[DFT-PBEsol] CuY2Ge3 (Fmmm): shear modulus = 63 GPa, Young's modulus = 154 GPa
[r²SCAN+rVV10] ordered Ga0.5Al0.5Sb (I-42d), (211) surface: E_surf = 0.79 J m⁻²
[DFT-r2SCAN] Ag2ZnGeTeS3 (Cm): calculated minimum vertical gap between the valence and conduction bands = 0.51 eV
[DFT-r2SCAN] Pt12CrTi3 (P4/mmm): bulk modulus = 249 GPa